Ge$_2$TeSe in #160 was studied in r2SCAN with independent particles and G0W0's gap, at long wavelengths, where its long-wave birefringence by independent particles equals 1.004 and its long-wave refractive index by independent particles equals 4.32.